Calculations on CsAsH2 (space group Pmmn) with r2SCAN+rVV10 yield a n(H 1s) per atom summed over filled states of 1.0 and a mean energy of the filled hydrogen 1s states measured from the valence band edge of -6.22 eV.